[r2SCAN meta-GGA] α-quartz silica, silicon vacancy defect next to substitutional sulfur on the oxygen site, q = +2: QTAIM charge of a single O atom 4.7 Å away from the defect centre = -1.61 e, QTAIM charge of a single O atom 5.5 Å away from the defect centre = -1.61 e, mean QTAIM charge q(Si) of 2 atoms 5.7 Å from the centre of the defect = 3.21 e
[r2SCAN on r2SCAN+rVV10 geometries] hydroxylated (-111) surface of monoclinic ZrO₂ with 4.5 bridging OH groups per nm², surface O atom (bonded to 3 Zr, and to Hf of the adsorbate; 0.9 Å below the adsorbate-free surface's top heavy atom) beside the adsorbed product of the step O-H* + Hf(NMe2)4 → O-Hf(NMe2)3* + HNMe2, 0.75 nm⁻² coverage (remark: the product may have lower forms): Bader atomic charge q(O) in the electronic ground state = -1.36 e, final-state Bader charge of O, including the core-hole charge = -0.84 e
[r2SCAN meta-GGA] monoclinic hafnium oxide (space group No. 14), substitutional silicon on the hafnium site next to substitutional magnesium on the hafnium site, q = -2: Bader charge of one O atom 3.0 Å from the defect center (lower value of the 2 types at that distance) = -1.48 e, Bader charge of one O atom 3.0 Å from the defect center (higher value of the 2 types at that distance) = -1.31 e, QTAIM charge of a single Hf atom 3.1 Å away from the defect centre = 2.62 e, QTAIM charge of a single O atom 3.3 Å away from the defect centre = -1.30 e, QTAIM charge of a single O atom 3.6 Å away from the defect centre = -1.37 e, QTAIM charge of a single O atom 3.7 Å away from the defect centre = -1.29 e
[r2SCAN on r2SCAN+rVV10 geometries] bare amorphous InGaZnO4, surface O atom (bonded to H and 2 Ga; 0.4 Å below the adsorbate-free surface's top heavy atom) beside reacted H2S (split into SH (on Zn) and H (on O)), coverage 0.86 per nm² (remark: one small patch, and a learned potential made the glass; other products may be lower): Bader atomic charge q(O) in the electronic ground state = -1.30 e, final-state Bader charge of O, including the core-hole charge = -0.95 e